Calculated properties

* H diffusion along the coincidence interface of Mo(110) with bcc Ta(110), 9:8 coincidence cell, rotation angle 19.5°, Ta strained by 1.1% and 1.1%: PBEsol (remark: the same calculation in r2SCAN missed its lab check; an idealized interface; the defect probably lies lower away from the interface; an atom of the conductor has entered the other material) ΔE for moving the solute from its most stable bulk Mo site to the segregation site (negative = downhill) -0.39 eV